First-principles data

When diffusion of interstitial Cu in rutile germanium(IV) oxide (2+ charge state, unpaired electrons: 1) is calculated with RPA+ on HSE06's orbitals (remark: this method missed its lab check), the migration energy E_m parallel to [0 0 1] is 0.37 eV.